Relaxed structures from a DFT study of Ag at the coincidence interface of Mo(110) with N-terminated TiN(111)

They can include metastable forms and reference structures, such as a clean host or a free molecule. Learned potentials proposed many of the starting structures, and made any amorphous part.

A slab (AgMo82N52Ti39), relaxed in r2SCAN with the first 40 atoms held:
174
Lattice="7.2762 2.5725 0 -1.819 12.8626 0 0 0 32.88" pbc="T T F"
Ti 1.447 0.794 12.41
Ti 2.827 3.326 12.444
Ti 5.783 3.336 12.438
Ti 1.125 11.125 12.406
Ti 4.052 11.103 12.439
Ti 2.544 13.684 12.387
Ti 5.472 13.695 12.376
Ti -0.108 3.313 12.483
Ti 4.223 5.902 12.506
Ti -0.28 8.522 12.495
Ti 5.615 8.504 12.55
Ti 1.272 5.947 12.568
Ti 2.655 8.497 12.605
N 1.364 2.379 13.618
N 4.292 2.438 13.577
N 1.12 12.862 13.637
N 5.439 15.36 13.578
N 2.763 4.922 13.72
N 5.657 4.893 13.733
N -0.326 10.363 13.742
N 4.077 12.933 13.737
N -0.099 4.889 13.768
N 4.308 7.502 13.803
N 2.532 10.395 13.789
N 5.403 10.395 13.829
N 1.118 7.726 13.937
Mo 1.327 3.854 15.044
Mo 4.039 3.883 15.068
Mo 5.771 6.43 15.09
Mo 2.882 6.502 15.072
Mo 1.113 11.383 15.127
Mo 5.624 13.909 15.115
Mo 2.06 1.147 15.241
Mo 6.667 3.719 15.226
Mo -0.511 8.806 15.199
Mo 3.935 11.397 15.161
Mo 2.918 13.994 15.183
Mo 0.17 6.25 15.302
Mo 4.79 8.903 15.285
Mo 2.164 9.014 15.379
N 1.363 2.516 6.519
N 4.303 2.508 6.507
N 5.698 5.094 6.538
N -0.303 10.194 6.533
N 1.09 12.778 6.503
N 4.032 12.771 6.515
N 5.425 15.36 6.5
N -0.176 5.085 6.577
N 2.76 5.092 6.558
N 1.231 7.635 6.588
N 4.165 7.645 6.587
N 2.636 10.193 6.555
N 5.572 10.198 6.574
Ti -0.105 1.63 7.283
Ti 2.834 1.625 7.273
Ti 1.299 4.21 7.331
Ti 4.235 4.208 7.304
Ti -0.384 11.911 7.28
Ti 2.557 11.912 7.297
Ti 5.498 11.915 7.321
Ti 3.952 14.485 7.273
Ti -0.235 6.782 7.385
Ti 2.702 6.784 7.379
Ti 5.639 6.787 7.36
Ti 1.163 9.346 7.35
Ti 4.104 9.349 7.372
N 1.432 0.797 8.807
N 2.82 3.378 8.849
N 5.766 3.375 8.823
N 1.159 11.055 8.845
N 2.554 13.647 8.806
N 5.497 13.635 8.82
N -0.118 3.372 8.877
N 1.287 5.933 8.917
N 4.218 5.938 8.901
N -0.246 8.485 8.899
N 2.691 8.492 8.92
N 5.625 8.498 8.921
N 4.093 11.053 8.873
Ti 1.372 2.464 9.946
Ti 5.439 15.339 9.949
Ti 4.321 2.474 9.951
Ti 5.706 5.049 9.968
Ti 2.761 5.055 10.002
Ti -0.303 10.201 9.984
Ti 2.642 10.195 10.018
Ti 5.591 10.205 10.05
Ti 1.105 12.768 9.954
Ti 4.034 12.772 9.964
Ti -0.167 5.067 10.06
Ti 1.248 7.635 10.095
Ti 4.177 7.643 10.089
N -0.066 1.633 11.197
N 2.874 1.64 11.174
N 4.272 4.203 11.227
N -0.345 11.934 11.176
N 2.589 11.936 11.207
N 5.525 11.935 11.243
N 3.993 14.505 11.169
N 1.329 4.204 11.273
N -0.211 6.778 11.333
N 2.729 6.773 11.337
N 5.67 6.769 11.3
N 1.194 9.359 11.295
N 4.12 9.353 11.33
Mo 2.981 2.508 17.341
Mo 5.731 2.49 17.338
Mo 0.261 2.513 17.375
Mo 2.1 5.075 17.384
Mo 4.807 5.094 17.378
Mo -0.624 12.753 17.376
Mo 2.093 12.76 17.41
Mo 4.816 12.759 17.422
Mo -0.648 5.051 17.47
Mo 1.175 7.629 17.497
Mo 3.908 7.62 17.478
Mo 0.254 10.209 17.458
Mo 2.999 10.228 17.517
Mo 5.718 10.214 17.486
Mo 2.084 1.209 19.616
Mo 1.196 3.77 19.636
Mo 3.924 3.769 19.624
Mo 6.645 3.774 19.617
Mo 5.736 6.339 19.646
Mo 2.979 14.072 19.633
Mo 0.279 6.342 19.677
Mo 3.009 6.343 19.664
Mo -0.648 8.931 19.683
Mo 2.082 8.928 19.697
Mo 4.815 8.928 19.705
Mo -1.579 11.506 19.653
Mo 1.152 11.509 19.667
Mo 3.891 11.51 19.676
Mo 0.261 2.488 21.852
Mo 2.989 2.49 21.868
Mo 5.713 2.481 21.889
Mo -0.634 5.053 21.875
Mo 2.094 5.056 21.874
Mo 4.819 5.053 21.867
Mo 1.175 7.634 21.893
Mo 3.911 7.63 21.883
Mo 0.263 10.224 21.887
Mo 2.974 10.223 21.914
Mo 5.729 10.206 21.884
Mo -0.645 12.779 21.891
Mo 2.083 12.803 21.874
Mo 4.811 12.783 21.881
Mo 2.06 1.266 24.093
Mo 1.166 3.778 24.1
Mo 3.902 3.77 24.118
Mo 6.618 3.771 24.101
Mo 0.272 6.341 24.133
Mo 2.992 6.336 24.12
Mo 5.717 6.345 24.12
Mo -0.614 8.936 24.122
Mo 2.105 8.91 24.147
Mo 4.823 8.91 24.1
Mo -1.55 11.509 24.129
Mo 3.98 11.494 24.125
Mo 2.989 14.049 24.134
Ag 1.283 11.624 24.362
Mo 0.285 2.484 26.249
Mo 2.96 2.545 26.189
Mo 5.783 2.515 26.192
Mo -0.637 5.04 26.235
Mo 4.826 5.07 26.232
Mo 3.049 10.103 26.218
Mo 4.863 12.679 26.245
Mo -0.722 12.78 26.174
Mo 2.114 5.036 26.257
Mo 1.12 7.598 26.273
Mo 3.869 7.652 26.262
Mo 0.104 10.027 26.288
Mo 5.671 10.161 26.282

A slab (AgMo83N52Ti39), relaxed in r2SCAN with the first 40 atoms held:
175
Lattice="7.2762 2.5725 0 -1.819 12.8626 0 0 0 32.88" pbc="T T F"
Ti 1.447 0.794 12.41
Ti 2.827 3.326 12.444
Ti 5.783 3.336 12.438
Ti 1.125 11.125 12.406
Ti 4.052 11.103 12.439
Ti 2.544 13.684 12.387
Ti 5.472 13.695 12.376
Ti -0.108 3.313 12.483
Ti 4.223 5.902 12.506
Ti -0.28 8.522 12.495
Ti 5.615 8.504 12.55
Ti 1.272 5.947 12.568
Ti 2.655 8.497 12.605
N 1.364 2.379 13.618
N 4.292 2.438 13.577
N 1.12 12.862 13.637
N 5.439 15.36 13.578
N 2.763 4.922 13.72
N 5.657 4.893 13.733
N -0.326 10.363 13.742
N 4.077 12.933 13.737
N -0.099 4.889 13.768
N 4.308 7.502 13.803
N 2.532 10.395 13.789
N 5.403 10.395 13.829
N 1.118 7.726 13.937
Mo 1.327 3.854 15.044
Mo 4.039 3.883 15.068
Mo 5.771 6.43 15.09
Mo 2.882 6.502 15.072
Mo 1.113 11.383 15.127
Mo 5.624 13.909 15.115
Mo 2.06 1.147 15.241
Mo 6.667 3.719 15.226
Mo -0.511 8.806 15.199
Mo 3.935 11.397 15.161
Mo 2.918 13.994 15.183
Mo 0.17 6.25 15.302
Mo 4.79 8.903 15.285
Mo 2.164 9.014 15.379
Ag 4.209 5.991 4.905
N 1.361 2.522 6.516
N 4.303 2.522 6.514
N 2.769 5.095 6.546
N 5.692 5.103 6.524
N -0.299 10.195 6.532
N 1.092 12.783 6.502
N 4.035 12.775 6.515
N 5.425 15.367 6.499
N -0.18 5.078 6.583
N 1.241 7.628 6.593
N 4.168 7.638 6.574
N 2.639 10.192 6.553
N 5.574 10.195 6.572
Ti -0.097 1.624 7.297
Ti 2.833 1.62 7.29
Ti -0.382 11.912 7.29
Ti 2.558 11.915 7.307
Ti 5.5 11.919 7.331
Ti 3.957 14.482 7.29
Ti 1.298 4.204 7.35
Ti 4.239 4.184 7.362
Ti -0.238 6.788 7.403
Ti 2.683 6.797 7.436
Ti 5.658 6.798 7.42
Ti 1.162 9.353 7.363
Ti 4.103 9.363 7.383
N 1.429 0.801 8.794
N 2.82 3.383 8.839
N 5.763 3.381 8.812
N 1.158 11.055 8.835
N 2.552 13.648 8.797
N 5.494 13.637 8.809
N -0.118 3.376 8.865
N 1.292 5.935 8.908
N 4.22 5.94 8.904
N -0.245 8.484 8.888
N 2.695 8.488 8.908
N 5.627 8.495 8.909
N 4.092 11.051 8.862
Ti 1.373 2.472 9.96
Ti 4.322 2.477 9.966
Ti 2.763 5.062 10.025
Ti 5.708 5.056 9.993
Ti -0.307 10.203 9.99
Ti 2.64 10.195 10.025
Ti 1.104 12.771 9.959
Ti 4.032 12.773 9.969
Ti 5.438 15.346 9.956
Ti -0.161 5.074 10.079
Ti 1.245 7.638 10.108
Ti 4.178 7.644 10.105
Ti 5.589 10.204 10.059
N -0.065 1.633 11.198
N 2.873 1.639 11.174
N 4.273 4.203 11.231
N -0.346 11.935 11.175
N 2.588 11.936 11.206
N 5.525 11.936 11.242
N 3.994 14.504 11.169
N 1.329 4.204 11.276
N -0.213 6.781 11.336
N 2.729 6.775 11.341
N 5.672 6.772 11.305
N 1.193 9.361 11.295
N 4.118 9.355 11.331
Mo 2.983 2.508 17.338
Mo 5.731 2.491 17.34
Mo 0.261 2.514 17.375
Mo 2.101 5.076 17.388
Mo 4.81 5.093 17.383
Mo -0.621 12.758 17.373
Mo 2.096 12.765 17.406
Mo 4.817 12.764 17.417
Mo -0.643 5.05 17.469
Mo 1.179 7.625 17.494
Mo 3.911 7.621 17.484
Mo 0.257 10.209 17.453
Mo 3.002 10.231 17.518
Mo 5.721 10.217 17.491
Mo 2.087 1.211 19.626
Mo 1.204 3.776 19.637
Mo 3.927 3.779 19.625
Mo 6.646 3.781 19.618
Mo 2.981 14.074 19.646
Mo 0.278 6.341 19.682
Mo 3.012 6.345 19.664
Mo 5.744 6.34 19.656
Mo -0.655 8.92 19.677
Mo 2.082 8.925 19.694
Mo 4.82 8.915 19.696
Mo -1.575 11.506 19.652
Mo 1.149 11.503 19.662
Mo 3.886 11.506 19.678
Mo 0.265 2.489 21.861
Mo 2.988 2.494 21.876
Mo 5.714 2.488 21.882
Mo -0.632 5.061 21.89
Mo 2.097 5.051 21.887
Mo 4.819 5.061 21.865
Mo 1.186 7.634 21.895
Mo 3.914 7.633 21.897
Mo 0.271 10.224 21.883
Mo 3 10.214 21.887
Mo 5.728 10.222 21.902
Mo -0.648 12.793 21.865
Mo 2.09 12.81 21.881
Mo 4.82 12.796 21.886
Mo 2.11 1.193 24.103
Mo 1.198 3.784 24.11
Mo 3.943 3.769 24.126
Mo 6.646 3.796 24.051
Mo 0.275 6.352 24.138
Mo 3.009 6.352 24.139
Mo 5.751 6.352 24.149
Mo -0.656 8.923 24.116
Mo 4.814 8.922 24.143
Mo -1.573 11.53 24.121
Mo 1.164 11.491 24.06
Mo 3.871 11.517 24.133
Mo 2.998 14.075 24.146
Mo 2.071 8.927 24.155
Mo 0.363 2.441 26.23
Mo 3.072 2.579 26.188
Mo 2.119 5.071 26.234
Mo 4.883 5.058 26.211
Mo 2.934 10.223 26.214
Mo 5.701 10.208 26.235
Mo 0.174 10.262 26.235
Mo 4.748 12.69 26.2
Mo -0.626 5.056 26.259
Mo 1.177 7.649 26.258
Mo 3.915 7.638 26.257
Mo 0.602 12.762 26.401
Mo 5.368 15.384 26.406

A slab (AgMo83N52Ti39), relaxed in r2SCAN with the first 40 atoms held:
175
Lattice="7.2762 2.5725 0 -1.819 12.8626 0 0 0 32.88" pbc="T T F"
Ti 1.447 0.794 12.41
Ti 2.827 3.326 12.444
Ti 5.783 3.336 12.438
Ti 1.125 11.125 12.406
Ti 4.052 11.103 12.439
Ti 2.544 13.684 12.387
Ti 5.472 13.695 12.376
Ti -0.108 3.313 12.483
Ti 4.223 5.902 12.506
Ti -0.28 8.522 12.495
Ti 5.615 8.504 12.55
Ti 1.272 5.947 12.568
Ti 2.655 8.497 12.605
N 1.364 2.379 13.618
N 4.292 2.438 13.577
N 1.12 12.862 13.637
N 5.439 15.36 13.578
N 2.763 4.922 13.72
N 5.657 4.893 13.733
N -0.326 10.363 13.742
N 4.077 12.933 13.737
N -0.099 4.889 13.768
N 4.308 7.502 13.803
N 2.532 10.395 13.789
N 5.403 10.395 13.829
N 1.118 7.726 13.937
Mo 1.327 3.854 15.044
Mo 4.039 3.883 15.068
Mo 5.771 6.43 15.09
Mo 2.882 6.502 15.072
Mo 1.113 11.383 15.127
Mo 5.624 13.909 15.115
Mo 2.06 1.147 15.241
Mo 6.667 3.719 15.226
Mo -0.511 8.806 15.199
Mo 3.935 11.397 15.161
Mo 2.918 13.994 15.183
Mo 0.17 6.25 15.302
Mo 4.79 8.903 15.285
Mo 2.164 9.014 15.379
Ag 4.125 9.307 4.83
N 1.365 2.517 6.517
N 4.308 2.506 6.505
N 5.7 5.099 6.537
N -0.297 10.184 6.532
N 2.665 10.172 6.547
N 1.1 12.771 6.502
N 4.038 12.755 6.512
N 5.429 15.355 6.499
N -0.184 5.09 6.571
N 2.76 5.097 6.555
N 1.236 7.636 6.582
N 4.164 7.671 6.572
N 5.553 10.181 6.561
Ti -0.102 1.626 7.292
Ti 2.837 1.623 7.283
Ti 1.301 4.206 7.339
Ti 4.237 4.204 7.314
Ti -0.381 11.91 7.292
Ti 2.558 11.916 7.317
Ti 5.502 11.919 7.342
Ti 3.955 14.483 7.283
Ti -0.226 6.776 7.403
Ti 2.7 6.775 7.397
Ti 5.646 6.778 7.376
Ti 1.159 9.341 7.372
Ti 4.108 9.346 7.509
N 1.432 0.794 8.796
N 2.819 3.378 8.836
N 5.766 3.372 8.81
N 1.164 11.051 8.835
N 2.556 13.641 8.794
N 5.498 13.63 8.809
N -0.12 3.375 8.863
N 1.286 5.938 8.901
N 4.217 5.943 8.889
N -0.245 8.486 8.885
N 2.693 8.493 8.92
N 5.624 8.502 8.916
N 4.096 11.052 8.876
Ti 1.371 2.467 9.953
Ti 4.32 2.477 9.956
Ti 5.704 5.049 9.976
Ti 2.76 5.055 10.009
Ti -0.303 10.204 9.992
Ti 2.637 10.201 10.047
Ti 1.105 12.772 9.96
Ti 4.034 12.773 9.976
Ti 5.439 15.342 9.954
Ti -0.168 5.069 10.07
Ti 1.251 7.636 10.106
Ti 4.178 7.638 10.112
Ti 5.599 10.208 10.077
N -0.066 1.633 11.195
N 2.873 1.64 11.172
N 4.272 4.203 11.224
N -0.345 11.935 11.176
N 2.588 11.939 11.211
N 5.527 11.938 11.247
N 3.993 14.506 11.169
N 1.329 4.202 11.271
N -0.21 6.778 11.337
N 2.728 6.771 11.34
N 5.672 6.768 11.302
N 1.192 9.359 11.3
N 4.12 9.354 11.337
Mo 2.982 2.506 17.338
Mo 5.729 2.489 17.34
Mo 0.259 2.511 17.375
Mo 2.099 5.074 17.388
Mo 4.808 5.091 17.383
Mo -0.623 12.755 17.373
Mo 2.094 12.762 17.406
Mo 4.815 12.762 17.417
Mo -0.645 5.048 17.468
Mo 1.177 7.622 17.494
Mo 3.909 7.618 17.484
Mo 0.255 10.207 17.453
Mo 3 10.229 17.519
Mo 5.719 10.215 17.492
Mo 2.084 1.206 19.626
Mo 1.201 3.771 19.638
Mo 3.923 3.774 19.625
Mo 6.642 3.776 19.618
Mo 2.978 14.069 19.646
Mo 0.275 6.337 19.682
Mo 3.009 6.34 19.664
Mo 5.74 6.336 19.655
Mo -0.659 8.916 19.677
Mo 2.079 8.92 19.694
Mo 4.817 8.911 19.697
Mo -1.579 11.501 19.652
Mo 1.146 11.498 19.662
Mo 3.883 11.502 19.678
Mo 0.261 2.484 21.862
Mo 2.983 2.488 21.876
Mo 5.71 2.482 21.882
Mo 2.093 5.046 21.887
Mo -0.636 5.055 21.89
Mo 4.814 5.055 21.865
Mo 1.182 7.629 21.895
Mo 3.91 7.628 21.897
Mo 0.267 10.218 21.883
Mo 2.996 10.208 21.888
Mo 5.724 10.216 21.902
Mo -0.652 12.787 21.865
Mo 2.086 12.804 21.882
Mo 4.816 12.791 21.886
Mo 2.105 1.186 24.103
Mo 1.194 3.777 24.11
Mo 3.939 3.762 24.126
Mo 6.641 3.79 24.05
Mo 0.27 6.345 24.138
Mo 3.005 6.346 24.139
Mo 5.746 6.345 24.149
Mo -0.66 8.916 24.115
Mo 4.81 8.915 24.143
Mo -1.577 11.523 24.12
Mo 1.16 11.485 24.061
Mo 3.867 11.511 24.133
Mo 2.993 14.068 24.146
Mo 2.067 8.92 24.155
Mo 0.359 2.435 26.23
Mo 3.068 2.573 26.188
Mo 2.115 5.064 26.234
Mo 4.879 5.051 26.211
Mo 2.93 10.216 26.214
Mo 5.696 10.201 26.235
Mo 0.17 10.255 26.235
Mo 4.744 12.684 26.2
Mo -0.631 5.049 26.259
Mo 1.172 7.642 26.258
Mo 3.91 7.631 26.257
Mo 0.599 12.756 26.401
Mo 5.364 15.378 26.405

A slab (AgMo83N52Ti39), relaxed in r2SCAN with the first 40 atoms held:
175
Lattice="7.2762 2.5725 0 -1.819 12.8626 0 0 0 32.88" pbc="T T F"
Ti 1.447 0.794 12.41
Ti 2.827 3.326 12.444
Ti 5.783 3.336 12.438
Ti 1.125 11.125 12.406
Ti 4.052 11.103 12.439
Ti 2.544 13.684 12.387
Ti 5.472 13.695 12.376
Ti -0.108 3.313 12.483
Ti 4.223 5.902 12.506
Ti -0.28 8.522 12.495
Ti 5.615 8.504 12.55
Ti 1.272 5.947 12.568
Ti 2.655 8.497 12.605
N 1.364 2.379 13.618
N 4.292 2.438 13.577
N 1.12 12.862 13.637
N 5.439 15.36 13.578
N 2.763 4.922 13.72
N 5.657 4.893 13.733
N -0.326 10.363 13.742
N 4.077 12.933 13.737
N -0.099 4.889 13.768
N 4.308 7.502 13.803
N 2.532 10.395 13.789
N 5.403 10.395 13.829
N 1.118 7.726 13.937
Mo 1.327 3.854 15.044
Mo 4.039 3.883 15.068
Mo 5.771 6.43 15.09
Mo 2.882 6.502 15.072
Mo 1.113 11.383 15.127
Mo 5.624 13.909 15.115
Mo 2.06 1.147 15.241
Mo 6.667 3.719 15.226
Mo -0.511 8.806 15.199
Mo 3.935 11.397 15.161
Mo 2.918 13.994 15.183
Mo 0.17 6.25 15.302
Mo 4.79 8.903 15.285
Mo 2.164 9.014 15.379
Ag 5.76 3.405 4.864
N 1.36 2.51 6.526
N 4.311 2.512 6.496
N 5.705 5.083 6.523
N -0.303 10.2 6.53
N 1.089 12.784 6.501
N 4.033 12.785 6.521
N 5.42 15.372 6.485
N -0.173 5.079 6.574
N 2.772 5.083 6.563
N 1.235 7.634 6.585
N 4.169 7.642 6.583
N 2.638 10.197 6.554
N 5.575 10.201 6.572
Ti -0.085 1.641 7.349
Ti 2.833 1.619 7.297
Ti -0.376 11.906 7.293
Ti 2.556 11.906 7.312
Ti 5.504 11.911 7.336
Ti 3.957 14.461 7.334
Ti 1.297 4.215 7.352
Ti 4.217 4.22 7.362
Ti -0.233 6.783 7.392
Ti 2.703 6.79 7.391
Ti 5.64 6.796 7.37
Ti 1.166 9.345 7.358
Ti 4.106 9.351 7.38
N 1.431 0.801 8.797
N 2.826 3.378 8.842
N 5.769 3.376 8.826
N 1.155 11.061 8.832
N 5.492 13.644 8.808
N 2.553 13.653 8.797
N -0.115 3.367 8.865
N 1.287 5.931 8.906
N 4.222 5.932 8.889
N -0.249 8.488 8.886
N 2.69 8.491 8.907
N 5.625 8.494 8.907
N 4.09 11.056 8.864
Ti 1.378 2.477 9.971
Ti 4.323 2.485 9.972
Ti 2.758 5.065 10.021
Ti 5.707 5.056 9.992
Ti -0.307 10.204 9.99
Ti 2.639 10.196 10.022
Ti 1.107 12.776 9.963
Ti 4.034 12.772 9.978
Ti 5.442 15.349 9.967
Ti -0.168 5.069 10.067
Ti 1.244 7.636 10.099
Ti 4.175 7.643 10.094
Ti 5.588 10.203 10.055
N -0.065 1.635 11.203
N 2.875 1.64 11.178
N 4.272 4.206 11.232
N -0.344 11.934 11.178
N 2.588 11.935 11.207
N 5.526 11.935 11.242
N 3.994 14.505 11.174
N 1.328 4.205 11.274
N -0.213 6.78 11.332
N 2.728 6.775 11.337
N 5.67 6.772 11.301
N 1.193 9.36 11.293
N 4.118 9.354 11.328
Mo 2.981 2.506 17.338
Mo 5.728 2.488 17.34
Mo 0.258 2.511 17.375
Mo 2.099 5.073 17.388
Mo 4.807 5.09 17.383
Mo -0.624 12.755 17.373
Mo 2.094 12.762 17.407
Mo 4.815 12.762 17.417
Mo -0.646 5.047 17.468
Mo 1.176 7.622 17.494
Mo 3.908 7.618 17.484
Mo 0.254 10.207 17.453
Mo 2.999 10.228 17.519
Mo 5.719 10.215 17.492
Mo 2.083 1.206 19.626
Mo 1.2 3.771 19.637
Mo 3.922 3.774 19.625
Mo 6.641 3.776 19.618
Mo 2.977 14.069 19.646
Mo 0.274 6.336 19.682
Mo 3.008 6.34 19.663
Mo 5.74 6.335 19.655
Mo -0.659 8.915 19.677
Mo 2.078 8.92 19.694
Mo 4.816 8.91 19.696
Mo -1.58 11.501 19.652
Mo 1.145 11.498 19.662
Mo 3.882 11.501 19.678
Mo 0.26 2.483 21.861
Mo 2.982 2.487 21.876
Mo 5.709 2.481 21.882
Mo 2.092 5.045 21.887
Mo -0.638 5.054 21.89
Mo 4.813 5.054 21.865
Mo 1.181 7.628 21.895
Mo 3.909 7.627 21.897
Mo 0.266 10.217 21.883
Mo 2.994 10.207 21.888
Mo 5.723 10.215 21.902
Mo -0.653 12.786 21.865
Mo 2.085 12.803 21.882
Mo 4.815 12.79 21.886
Mo 2.104 1.186 24.102
Mo 1.192 3.776 24.11
Mo 3.937 3.761 24.126
Mo 6.64 3.789 24.051
Mo 0.268 6.344 24.138
Mo 3.003 6.345 24.139
Mo 5.744 6.344 24.149
Mo -0.662 8.915 24.116
Mo 4.808 8.914 24.143
Mo -1.578 11.523 24.121
Mo 1.159 11.484 24.061
Mo 3.865 11.51 24.133
Mo 2.992 14.067 24.146
Mo 2.065 8.919 24.155
Mo 0.355 2.432 26.229
Mo 3.064 2.57 26.187
Mo 2.112 5.062 26.234
Mo 4.876 5.05 26.211
Mo 2.928 10.215 26.214
Mo 5.693 10.199 26.235
Mo 0.166 10.252 26.235
Mo 4.741 12.681 26.201
Mo -0.634 5.048 26.259
Mo 1.169 7.64 26.258
Mo 3.907 7.629 26.257
Mo 0.592 12.753 26.401
Mo 5.358 15.375 26.406

A slab (AgMo83N52Ti39), relaxed in r2SCAN with the first 40 atoms held:
175
Lattice="7.2762 2.5725 0 -1.819 12.8626 0 0 0 32.88" pbc="T T F"
Ti 1.447 0.794 12.41
Ti 2.827 3.326 12.444
Ti 5.783 3.336 12.438
Ti 1.125 11.125 12.406
Ti 4.052 11.103 12.439
Ti 2.544 13.684 12.387
Ti 5.472 13.695 12.376
Ti -0.108 3.313 12.483
Ti 4.223 5.902 12.506
Ti -0.28 8.522 12.495
Ti 5.615 8.504 12.55
Ti 1.272 5.947 12.568
Ti 2.655 8.497 12.605
N 1.364 2.379 13.618
N 4.292 2.438 13.577
N 1.12 12.862 13.637
N 5.439 15.36 13.578
N 2.763 4.922 13.72
N 5.657 4.893 13.733
N -0.326 10.363 13.742
N 4.077 12.933 13.737
N -0.099 4.889 13.768
N 4.308 7.502 13.803
N 2.532 10.395 13.789
N 5.403 10.395 13.829
N 1.118 7.726 13.937
Mo 1.327 3.854 15.044
Mo 4.039 3.883 15.068
Mo 5.771 6.43 15.09
Mo 2.882 6.502 15.072
Mo 1.113 11.383 15.127
Mo 5.624 13.909 15.115
Mo 2.06 1.147 15.241
Mo 6.667 3.719 15.226
Mo -0.511 8.806 15.199
Mo 3.935 11.397 15.161
Mo 2.918 13.994 15.183
Mo 0.17 6.25 15.302
Mo 4.79 8.903 15.285
Mo 2.164 9.014 15.379
Ag 2.84 1.703 4.759
N 1.395 2.497 6.506
N 4.286 2.496 6.489
N 5.705 5.085 6.536
N -0.303 10.204 6.531
N 1.089 12.817 6.493
N 4.025 12.783 6.51
N 5.432 15.365 6.496
N -0.166 5.079 6.574
N 2.766 5.078 6.552
N 1.235 7.636 6.584
N 4.168 7.643 6.584
N 2.636 10.204 6.553
N 5.574 10.203 6.571
Ti -0.107 1.628 7.307
Ti 1.302 4.215 7.348
Ti 4.239 4.215 7.324
Ti -0.386 11.908 7.303
Ti 2.562 11.91 7.314
Ti 5.5 11.915 7.329
Ti 3.961 14.483 7.295
Ti 2.84 1.624 7.423
Ti -0.232 6.783 7.391
Ti 2.705 6.785 7.385
Ti 5.642 6.788 7.368
Ti 1.165 9.346 7.358
Ti 4.106 9.349 7.378
N 1.431 0.797 8.811
N 2.824 3.372 8.846
N 5.767 3.373 8.809
N 1.156 11.064 8.833
N 5.495 13.642 8.807
N 2.553 13.653 8.804
N -0.112 3.366 8.864
N 1.289 5.929 8.902
N 4.22 5.933 8.887
N -0.248 8.489 8.885
N 2.69 8.492 8.906
N 5.625 8.498 8.908
N 4.088 11.06 8.86
Ti 1.367 2.479 9.98
Ti 4.329 2.489 9.98
Ti 2.761 5.058 10.015
Ti 5.705 5.057 9.98
Ti -0.305 10.202 9.989
Ti 2.641 10.195 10.021
Ti 1.108 12.768 9.978
Ti 4.032 12.779 9.973
Ti 5.443 15.35 9.964
Ti -0.169 5.07 10.064
Ti 1.246 7.634 10.097
Ti 4.175 7.644 10.091
Ti 5.588 10.205 10.054
N -0.069 1.634 11.202
N 2.875 1.641 11.181
N 4.273 4.207 11.23
N -0.346 11.933 11.18
N 2.591 11.935 11.21
N 5.527 11.935 11.242
N 3.996 14.504 11.174
N 1.328 4.206 11.274
N -0.213 6.78 11.331
N 2.728 6.775 11.336
N 5.669 6.771 11.299
N 1.193 9.359 11.292
N 4.118 9.354 11.327
Mo 2.981 2.506 17.338
Mo 5.728 2.488 17.34
Mo 0.258 2.511 17.375
Mo 2.099 5.073 17.388
Mo 4.807 5.09 17.383
Mo -0.624 12.755 17.373
Mo 2.094 12.762 17.406
Mo 4.815 12.762 17.417
Mo -0.646 5.047 17.468
Mo 1.176 7.622 17.494
Mo 3.908 7.618 17.484
Mo 0.254 10.207 17.453
Mo 2.999 10.228 17.519
Mo 5.719 10.215 17.492
Mo 2.083 1.206 19.626
Mo 1.2 3.771 19.637
Mo 3.922 3.774 19.625
Mo 6.641 3.776 19.618
Mo 2.977 14.069 19.645
Mo 0.274 6.336 19.681
Mo 3.008 6.34 19.663
Mo 5.739 6.335 19.655
Mo -0.66 8.915 19.677
Mo 2.078 8.92 19.694
Mo 4.816 8.91 19.696
Mo -1.58 11.501 19.652
Mo 1.145 11.498 19.662
Mo 3.882 11.501 19.678
Mo 0.26 2.483 21.861
Mo 2.982 2.487 21.876
Mo 5.708 2.481 21.882
Mo 2.092 5.045 21.887
Mo -0.638 5.054 21.889
Mo 4.813 5.054 21.865
Mo 1.18 7.628 21.895
Mo 3.909 7.627 21.897
Mo 0.266 10.217 21.883
Mo 2.994 10.207 21.887
Mo 5.722 10.215 21.901
Mo -0.653 12.786 21.864
Mo 2.085 12.803 21.881
Mo 4.814 12.79 21.885
Mo 2.103 1.186 24.101
Mo 1.191 3.776 24.11
Mo 3.937 3.761 24.126
Mo 6.639 3.789 24.05
Mo 0.268 6.344 24.138
Mo 3.002 6.345 24.139
Mo 5.743 6.345 24.149
Mo -0.662 8.915 24.115
Mo 4.807 8.914 24.143
Mo -1.579 11.523 24.121
Mo 1.158 11.484 24.061
Mo 3.865 11.51 24.133
Mo 2.992 14.068 24.146
Mo 2.064 8.919 24.155
Mo 0.353 2.433 26.229
Mo 3.062 2.57 26.186
Mo 2.111 5.062 26.234
Mo 4.875 5.051 26.211
Mo 2.927 10.215 26.213
Mo 5.693 10.199 26.235
Mo 0.165 10.252 26.235
Mo 4.739 12.681 26.2
Mo -0.635 5.048 26.259
Mo 1.168 7.641 26.257
Mo 3.906 7.63 26.257
Mo 0.591 12.753 26.401
Mo 5.356 15.375 26.405
